According to RPBE//rev-vdW-DF2, the reaction 1/3 [CuCl]3(g) + 1/2 H2O(g) → Cu(s) + 1/4 O2(g) + HCl(g) (remark: this method missed its lab check, putting depositions too far uphill) has a ΔEel for the reaction of 1.17 eV, a reaction free energy at 200 °C with each gas at 1 bar of 0.89 eV, a reaction free energy at 300 °C with each gas at 1 bar of 0.85 eV and a reaction free energy at 400 °C with each gas at 1 bar of 0.81 eV.
At the optB88-vdW//rev-vdW-DF2 level, the reaction 22/7 Mo5Si3(s) + Mo(C6H6)2(g) → 33/7 MoSi2(s) + 12 MoC(s) + 6 H2(g) (remark: this method missed its lab check, putting depositions too far uphill) shows a ΔEel for the reaction of -3.65 eV, a reaction free energy at 200 °C with each gas at 1 bar of -7.32 eV, a reaction free energy at 300 °C with each gas at 1 bar of -7.76 eV and a reaction free energy at 400 °C with each gas at 1 bar of -8.23 eV.
At the RPBE//rev-vdW-DF2 level, the Ni(CO)₄/H₂O₂ process for Ni, Ni(CO)₄(g) + 4 H₂O₂(g) → Ni(s) + 4 CO₂(g) + 4 H₂O(g) (remark: this method missed its lab check, putting depositions too far uphill) shows a ΔEel for the reaction of -14.11 eV, a reaction free energy at 200 °C with each gas at 1 bar of -15.66 eV, a reaction free energy at 300 °C with each gas at 1 bar of -15.98 eV and a reaction free energy at 400 °C with each gas at 1 bar of -16.28 eV.
At the r2SCAN+rVV10//rev-vdW-DF2 level, Pt(CH₃)₂(CO)₂(gas) + HCHO(gas) → Pt(solid) + 3 CO(gas) + 2 CH₄(gas) (remark: this method missed its lab check, putting depositions too far uphill) shows a ΔEel for the reaction of -0.40 eV, a reaction free energy at 200 °C with each gas at 1 bar of -2.31 eV, a reaction free energy at 300 °C with each gas at 1 bar of -2.68 eV and a reaction free energy at 400 °C with each gas at 1 bar of -3.04 eV.
According to rev-vdW-DF2, the reaction WCl5(g) + 5/4 Si2H6(g) → W(s) + 5/2 SiCl2(g) + 15/4 H2(g) (remark: this method missed its lab check, putting depositions too far uphill) has a ΔEel for the reaction of 0.07 eV, a reaction free energy at 200 °C with each gas at 1 bar of -2.58 eV, a reaction free energy at 300 °C with each gas at 1 bar of -3.07 eV and a reaction free energy at 400 °C with each gas at 1 bar of -3.57 eV.
According to r2SCAN+rVV10//rev-vdW-DF2, the reaction Co(acac)3(g) + 1/2 Si2H6(g) → CoSi(s) + 9/2 C2H4(g) + 6 CO(g) + 3 H2(g) (acac: acetylacetonate) (remark: this method missed its lab check, putting depositions too far uphill) has a ΔEel for the reaction of 11.25 eV, a reaction free energy at 200 °C with each gas at 1 bar of 1.37 eV, a reaction free energy at 300 °C with each gas at 1 bar of -0.44 eV and a reaction free energy at 400 °C with each gas at 1 bar of -2.23 eV.
According to optB88-vdW//rev-vdW-DF2, the reaction 6 MoF5(g) → Mo(s) + 5 MoF6(g) (remark: this method missed its lab check, putting depositions too far uphill) has a ΔEel for the reaction of -3.19 eV, a reaction free energy at 200 °C with each gas at 1 bar of -0.97 eV, a reaction free energy at 300 °C with each gas at 1 bar of -0.53 eV and a reaction free energy at 400 °C with each gas at 1 bar of -0.09 eV.
According to rev-vdW-DF2, the reaction Sc(Me-amd)Cp2(g) + 3/2 SiH3N(CH3)2(g) → ScSi(s) + 27/4 C2H4(g) + 7/2 HCN(g) + 1/2 SiH4(g) (Me-amd: N,N'-dimethylacetamidinate) (remark: this method missed its lab check, putting depositions too far uphill) has a ΔEel for the reaction of 10.32 eV, a reaction free energy at 200 °C with each gas at 1 bar of 3.58 eV, a reaction free energy at 300 °C with each gas at 1 bar of 2.30 eV and a reaction free energy at 400 °C with each gas at 1 bar of 1.03 eV.
At the r2SCAN+rVV10//rev-vdW-DF2 level, MoCl₄(g) + 3 SiH₃CH₃(g) → MoSi₂(s) + SiCl₄(g) + 3 H₂(g) + 3 CH₄(g) (remark: this method missed its lab check, putting depositions too far uphill) shows a ΔEel for the reaction of -5.11 eV, a reaction free energy at 200 °C with each gas at 1 bar of -6.11 eV, a reaction free energy at 300 °C with each gas at 1 bar of -6.33 eV and a reaction free energy at 400 °C with each gas at 1 bar of -6.54 eV.
According to r2SCAN+rVV10//rev-vdW-DF2, the reaction TiCl₄(g) + 2 SiH₃CH₃(g) → TiSi₂(s) + 2 CH₄(g) + 4 HCl(g) (remark: this method missed its lab check, putting depositions too far uphill) has a ΔEel for the reaction of 2.49 eV, a reaction free energy at 200 °C with each gas at 1 bar of 0.96 eV, a reaction free energy at 300 °C with each gas at 1 bar of 0.64 eV and a reaction free energy at 400 °C with each gas at 1 bar of 0.31 eV.
At the rev-vdW-DF2 level, the reaction ZrCl₄(g) + 2 SiH₄(g) → ZrSi₂(s) + 2 H₂(g) + 4 HCl(g) (remark: this method missed its lab check, putting depositions too far uphill) shows a ΔEel for the reaction of 3.06 eV, a reaction free energy at 200 °C with each gas at 1 bar of 1.40 eV, a reaction free energy at 300 °C with each gas at 1 bar of 1.07 eV and a reaction free energy at 400 °C with each gas at 1 bar of 0.74 eV.
At the optB88-vdW//rev-vdW-DF2 level, the reaction Ni(tmeda)Cl2(g) + 2 [Al(CH3)2Cl]2(g) → NiAl(s) + 3 Al(CH3)Cl2(g) + tmeda(g) + 5 CH3(g) (tmeda: tetramethylethylenediamine) (remark: this method missed its lab check, putting depositions too far uphill) shows a ΔEel for the reaction of 9.18 eV, a reaction free energy at 200 °C with each gas at 1 bar of 3.98 eV, a reaction free energy at 300 °C with each gas at 1 bar of 3.04 eV and a reaction free energy at 400 °C with each gas at 1 bar of 2.11 eV.
At the rev-vdW-DF2 level, the reaction 9 Cu(P(CH3)3)Cp(g) + 7 Al(CH3)3(g) → Cu9Al4(s) + 3 Al(CH3)2Cp(g) + 6 CpH(g) + 9 P(CH3)3(g) + 15/2 C2H4(g) + 9/2 H2(g) (remark: this method missed its lab check, putting depositions too far uphill) shows a ΔEel for the reaction of 0.78 eV, a reaction free energy at 200 °C with each gas at 1 bar of -7.50 eV, a reaction free energy at 300 °C with each gas at 1 bar of -8.98 eV and a reaction free energy at 400 °C with each gas at 1 bar of -10.42 eV.
At the rev-vdW-DF2 level, the growth of solid Ti₅Si₃ from vapor-phase reactants (5 TiF₄ + 32 SiHCl₃ → Ti₅Si₃ + 9 SiCl₄↑ + 20 SiCl₃F↑ + 16 H₂↑) (remark: this method missed its lab check, putting depositions too far uphill) shows a ΔEel for the reaction of -2.04 eV, a reaction free energy at 200 °C with each gas at 1 bar of -4.73 eV, a reaction free energy at 300 °C with each gas at 1 bar of -5.18 eV and a reaction free energy at 400 °C with each gas at 1 bar of -5.66 eV.
According to RPBE//rev-vdW-DF2, the reaction Ni(iPr-dad)2(g) → Ni(s) + 8 C(s) + 2 N2(g) + 8 CH4(g) (iPr-dad: 1,4-diisopropyl-1,4-diazabutadiene) (remark: this method missed its lab check, putting depositions too far uphill) has a ΔEel for the reaction of -6.03 eV, a reaction free energy at 200 °C with each gas at 1 bar of -12.80 eV, a reaction free energy at 300 °C with each gas at 1 bar of -14.04 eV and a reaction free energy at 400 °C with each gas at 1 bar of -15.27 eV.
According to optB88-vdW//rev-vdW-DF2, the reaction 8 HfN(s) + Hf(N(CH3)2)4(g) → 3 Hf3N4(s) + 2 C(s) + 6 CH4(g) (remark: this method missed its lab check, putting depositions too far uphill) has a ΔEel for the reaction of -7.22 eV, a reaction free energy at 200 °C with each gas at 1 bar of -10.26 eV, a reaction free energy at 300 °C with each gas at 1 bar of -10.79 eV and a reaction free energy at 400 °C with each gas at 1 bar of -11.31 eV.
At the RPBE//rev-vdW-DF2 level, the reaction 7 Al(CH3CH(CH2)CH3)3(g) + ZrBr4(g) → ZrAl3(s) + 4 Al(CH3CH(CH2)CH3)2Br(g) + 13 CH3C(CH2)CH3(g) + 13/2 H2(g) (remark: this method missed its lab check, putting depositions too far uphill) shows a ΔEel for the reaction of 4.81 eV, a reaction free energy at 200 °C with each gas at 1 bar of -8.03 eV, a reaction free energy at 300 °C with each gas at 1 bar of -10.32 eV and a reaction free energy at 400 °C with each gas at 1 bar of -12.62 eV.
At the optB88-vdW//rev-vdW-DF2 level, the reaction 1/11 Mo5Si3(s) + MoI4(g) → 16/11 MoI2(s) + 3/11 SiI4(g) (remark: this method missed its lab check, putting depositions too far uphill) shows a ΔEel for the reaction of -2.21 eV, a reaction free energy at 200 °C with each gas at 1 bar of -1.30 eV, a reaction free energy at 300 °C with each gas at 1 bar of -1.12 eV and a reaction free energy at 400 °C with each gas at 1 bar of -0.95 eV.
At the r2SCAN+rVV10//rev-vdW-DF2 level, the reaction 2 Ni(iPr-dad)2(g) + 3 AlI3(g) → Ni2Al3(s) + 8 CH3CCH(g) + 8 HCN(g) + 15/2 H2(g) + 9 HI(g) (iPr-dad: 1,4-diisopropyl-1,4-diazabutadiene) (remark: this method missed its lab check, putting depositions too far uphill) shows a ΔEel for the reaction of 40.76 eV, a reaction free energy at 200 °C with each gas at 1 bar of 16.32 eV, a reaction free energy at 300 °C with each gas at 1 bar of 12.09 eV and a reaction free energy at 400 °C with each gas at 1 bar of 7.85 eV.
According to rev-vdW-DF2, the reaction Ir(hfac)(CO)2(g) + Zn(C2H5)2(g) → Ir(s) + Zn(C2H5)(hfac)(g) + C2H4(g) + 2 CO(g) + 1/2 H2(g) (hfac: hexafluoroacetylacetonate) (remark: this method missed its lab check, putting depositions too far uphill) has a ΔEel for the reaction of 1.21 eV, a reaction free energy at 200 °C with each gas at 1 bar of -0.75 eV, a reaction free energy at 300 °C with each gas at 1 bar of -1.11 eV and a reaction free energy at 400 °C with each gas at 1 bar of -1.47 eV.
At the RPBE//rev-vdW-DF2 level, the reaction RuCp2(g) → Ru(s) + 5 C2H2(g) (remark: this method missed its lab check, putting depositions too far uphill) shows a ΔEel for the reaction of 9.71 eV, a reaction free energy at 200 °C with each gas at 1 bar of 5.88 eV, a reaction free energy at 300 °C with each gas at 1 bar of 5.17 eV and a reaction free energy at 400 °C with each gas at 1 bar of 4.46 eV.
At the r2SCAN+rVV10//rev-vdW-DF2 level, the reaction 5 MoH2Cp2(g) + 3/2 Si2H6(g) → Mo5Si3(s) + 10 CpH(g) + 9/2 H2(g) (remark: this method missed its lab check, putting depositions too far uphill) shows a ΔEel for the reaction of -2.27 eV, a reaction free energy at 200 °C with each gas at 1 bar of -7.73 eV, a reaction free energy at 300 °C with each gas at 1 bar of -8.91 eV and a reaction free energy at 400 °C with each gas at 1 bar of -10.06 eV.
At the r2SCAN+rVV10//rev-vdW-DF2 level, the reaction HfI4(g) + 2 SiH3N(CH3)2(g) → HfSi2(s) + 2 CH3NCH2(g) + 4 H2(g) + 4 I(g) (remark: this method missed its lab check, putting depositions too far uphill) shows a ΔEel for the reaction of 10.82 eV, a reaction free energy at 200 °C with each gas at 1 bar of 6.69 eV, a reaction free energy at 300 °C with each gas at 1 bar of 5.92 eV and a reaction free energy at 400 °C with each gas at 1 bar of 5.15 eV.
At the RPBE//rev-vdW-DF2 level, the reaction 13/5 Ti5Si3(s) + SiH3Cl(g) → 11/5 Ti5Si4(s) + 1/2 TiCl2(s) + 3/2 TiH2(s) (remark: not checked against measurements) shows a ΔEel for the reaction of -1.82 eV, a reaction free energy at 200 °C with each gas at 1 bar of -0.67 eV, a reaction free energy at 300 °C with each gas at 1 bar of -0.45 eV and a reaction free energy at 400 °C with each gas at 1 bar of -0.22 eV.